{"formula": "gaseous Ru(CH2CHCHCH2)(CO)3", "case": "p = 10 Pa, p(N2) = 100 Pa", "xc": "unimolecular rate theory on PBE0-D3(BJ)", "remark": "the same calculation in ωB97M-V missed its lab check on main-group rates", "log10 of an upper bound on the total one-step unimolecular decomposition rate in s⁻¹ (100 °C)": -6.5, "log10 of an upper bound on the total one-step unimolecular decomposition rate in s⁻¹ (200 °C)": -1.2, "log10 of an upper bound on the total one-step unimolecular decomposition rate in s⁻¹ (300 °C)": 2.2, "log10 of an upper bound on the total one-step unimolecular decomposition rate in s⁻¹ (400 °C)": 4.4, "temperature at which an upper bound on the total one-step unimolecular decomposition rate reaches 0.01 s⁻¹ [°C]": 180}
{"formula": "gaseous Ni(tmeda)Cl2", "case": "10 Pa in 100 Pa of N2, tmeda: tetramethylethylenediamine", "xc": "unimolecular rate theory on r2SCAN-D4//PBE0-D3(BJ)", "remark": "the same calculation in ωB97M-V missed its lab check on main-group rates", "log10 of an upper bound on the total one-step unimolecular decomposition rate in s⁻¹ (100 °C)": -12.2, "log10 of an upper bound on the total one-step unimolecular decomposition rate in s⁻¹ (200 °C)": -5.7, "log10 of an upper bound on the total one-step unimolecular decomposition rate in s⁻¹ (300 °C)": -1.4, "log10 of an upper bound on the total one-step unimolecular decomposition rate in s⁻¹ (400 °C)": 1.5, "temperature at which an upper bound on the total one-step unimolecular decomposition rate reaches 0.01 s⁻¹ [°C]": 285}
{"formula": "gaseous CH3CHO", "case": "p = 10 Pa, p(N2) = 100 Pa", "xc": "unimolecular rate theory on ωB97M(2)//PBE0-D3(BJ)", "remark": "the same calculation in ωB97M-V missed its lab check on main-group rates; faster routes may be missing", "log10 of an upper bound on the total one-step unimolecular decomposition rate in s⁻¹ (100 °C)": -32.9, "log10 of an upper bound on the total one-step unimolecular decomposition rate in s⁻¹ (200 °C)": -22.7, "log10 of an upper bound on the total one-step unimolecular decomposition rate in s⁻¹ (300 °C)": -16.1, "log10 of an upper bound on the total one-step unimolecular decomposition rate in s⁻¹ (400 °C)": -11.6}
{"formula": "gaseous Cu(acac)2", "case": "10 Pa in 100 Pa of N2, acac: acetylacetonate", "xc": "unimolecular rate theory on ωB97M(2)//PBE0-D3(BJ)", "remark": "the same calculation in ωB97M-V missed its lab check on main-group rates", "log10 of an upper bound on the total one-step unimolecular decomposition rate in s⁻¹ (100 °C)": -16.2, "log10 of an upper bound on the total one-step unimolecular decomposition rate in s⁻¹ (200 °C)": -9.2, "log10 of an upper bound on the total one-step unimolecular decomposition rate in s⁻¹ (300 °C)": -4.1, "log10 of an upper bound on the total one-step unimolecular decomposition rate in s⁻¹ (400 °C)": -0.4, "temperature at which an upper bound on the total one-step unimolecular decomposition rate reaches 0.01 s⁻¹ [°C]": 355}
{"formula": "gaseous CH3C(O)CHO", "case": "p = 10 Pa, p(N2) = 100 Pa", "xc": "unimolecular rate theory on ωB97M(2)//PBE0-D3(BJ)", "remark": "the same calculation in ωB97M-V missed its lab check on main-group rates; faster routes may be missing", "log10 of an upper bound on the total one-step unimolecular decomposition rate in s⁻¹ (100 °C)": -23.1, "log10 of an upper bound on the total one-step unimolecular decomposition rate in s⁻¹ (200 °C)": -14.6, "log10 of an upper bound on the total one-step unimolecular decomposition rate in s⁻¹ (300 °C)": -9.2, "log10 of an upper bound on the total one-step unimolecular decomposition rate in s⁻¹ (400 °C)": -5.5, "temperature at which an upper bound on the total one-step unimolecular decomposition rate reaches 0.01 s⁻¹ [°C]": 540}
{"formula": "gaseous WOCl", "case": "p = 10 Pa, p(N2) = 100 Pa", "xc": "unimolecular rate theory on ωB97M-V//PBE0-D3(BJ)", "remark": "this method missed its lab check on main-group rates; spin-orbit coupling is treated only roughly; a ground state's spin is unsure", "log10 of an upper bound on the total one-step unimolecular decomposition rate in s⁻¹ (100 °C)": -50.6, "log10 of an upper bound on the total one-step unimolecular decomposition rate in s⁻¹ (200 °C)": -37.9, "log10 of an upper bound on the total one-step unimolecular decomposition rate in s⁻¹ (300 °C)": -29.7, "log10 of an upper bound on the total one-step unimolecular decomposition rate in s⁻¹ (400 °C)": -23.9}
{"formula": "gaseous CH3CH2NHCH3", "case": "p = 10 Pa, p(N2) = 100 Pa", "xc": "unimolecular rate theory on r2SCAN-D4//PBE0-D3(BJ)", "remark": "the same calculation in ωB97M-V missed its lab check on main-group rates", "log10 of an upper bound on the total one-step unimolecular decomposition rate in s⁻¹ (100 °C)": -23.6, "log10 of an upper bound on the total one-step unimolecular decomposition rate in s⁻¹ (200 °C)": -14.6, "log10 of an upper bound on the total one-step unimolecular decomposition rate in s⁻¹ (300 °C)": -8.7, "log10 of an upper bound on the total one-step unimolecular decomposition rate in s⁻¹ (400 °C)": -4.6, "temperature at which an upper bound on the total one-step unimolecular decomposition rate reaches 0.01 s⁻¹ [°C]": 485}
{"formula": "gaseous vtms", "case": "10 Pa in 100 Pa of N2, vtms: vinyltrimethylsilane, SiC5H12", "xc": "unimolecular rate theory on ωB97M(2)//PBE0-D3(BJ)", "remark": "the same calculation in ωB97M-V missed its lab check on main-group rates; faster routes may be missing", "log10 of an upper bound on the total one-step unimolecular decomposition rate in s⁻¹ (100 °C)": -35.1, "log10 of an upper bound on the total one-step unimolecular decomposition rate in s⁻¹ (200 °C)": -23.7, "log10 of an upper bound on the total one-step unimolecular decomposition rate in s⁻¹ (300 °C)": -16.3, "log10 of an upper bound on the total one-step unimolecular decomposition rate in s⁻¹ (400 °C)": -11.1, "temperature at which an upper bound on the total one-step unimolecular decomposition rate reaches 0.01 s⁻¹ [°C]": 695}
{"formula": "gaseous NbI3", "case": "p = 10 Pa, p(N2) = 100 Pa", "xc": "unimolecular rate theory on ωB97M-V//PBE0-D3(BJ)", "remark": "this method missed its lab check on main-group rates", "log10 of an upper bound on the total one-step unimolecular decomposition rate in s⁻¹ (100 °C)": -23.6, "log10 of an upper bound on the total one-step unimolecular decomposition rate in s⁻¹ (200 °C)": -16.1, "log10 of an upper bound on the total one-step unimolecular decomposition rate in s⁻¹ (300 °C)": -11.3, "log10 of an upper bound on the total one-step unimolecular decomposition rate in s⁻¹ (400 °C)": -8.0, "temperature at which an upper bound on the total one-step unimolecular decomposition rate reaches 0.01 s⁻¹ [°C]": 725}
{"formula": "gaseous MoH2Cp2", "case": "p = 10 Pa, p(N2) = 100 Pa", "xc": "unimolecular rate theory on PBE0-D3(BJ)", "remark": "the same calculation in ωB97M-V missed its lab check on main-group rates; the fastest channel needs a change of spin, so may be far slower", "log10 of an upper bound on the total one-step unimolecular decomposition rate in s⁻¹ (100 °C)": -6.5, "log10 of an upper bound on the total one-step unimolecular decomposition rate in s⁻¹ (200 °C)": -1.9, "log10 of an upper bound on the total one-step unimolecular decomposition rate in s⁻¹ (300 °C)": 1.2, "log10 of an upper bound on the total one-step unimolecular decomposition rate in s⁻¹ (400 °C)": 3.3, "temperature at which an upper bound on the total one-step unimolecular decomposition rate reaches 0.01 s⁻¹ [°C]": 195}
{"formula": "gaseous AlBr", "case": "10 Pa in 100 Pa of N2", "xc": "unimolecular rate theory on ωB97M-V//PBE0-D3(BJ)", "remark": "this method missed its lab check on main-group rates", "log10 of an upper bound on the total one-step unimolecular decomposition rate in s⁻¹ (100 °C)": -54.1, "log10 of an upper bound on the total one-step unimolecular decomposition rate in s⁻¹ (200 °C)": -41.2, "log10 of an upper bound on the total one-step unimolecular decomposition rate in s⁻¹ (300 °C)": -32.9, "log10 of an upper bound on the total one-step unimolecular decomposition rate in s⁻¹ (400 °C)": -27.0}
{"formula": "gaseous MoOBr2", "case": "p = 10 Pa, p(N2) = 100 Pa", "xc": "unimolecular rate theory on CCSD(T)//PBE0-D3(BJ)", "remark": "the same calculation in ωB97M-V missed its lab check on main-group rates", "log10 of an upper bound on the total one-step unimolecular decomposition rate in s⁻¹ (100 °C)": -36.8, "log10 of an upper bound on the total one-step unimolecular decomposition rate in s⁻¹ (200 °C)": -26.4, "log10 of an upper bound on the total one-step unimolecular decomposition rate in s⁻¹ (300 °C)": -19.7, "log10 of an upper bound on the total one-step unimolecular decomposition rate in s⁻¹ (400 °C)": -15.1}